Calculated properties

SiMe2(NMe2)2 adsorbed on β-Si3N4(0001) with 6.0 OH and 6.0 NH per nm², associative (non-dissociative) adsorption at 0.67 nm⁻²
functional: r2SCAN+rVV10
remark: the surface is metastable, as it has a lower form
shortest H···N hydrogen-bond distance (surface O-H donor): 1.51 Å
largest Si-N bond length change upon adsorption: 0.066 Å
largest C-N bond length change upon adsorption: 0.022 Å
largest Si-C bond length change upon adsorption: -0.011 Å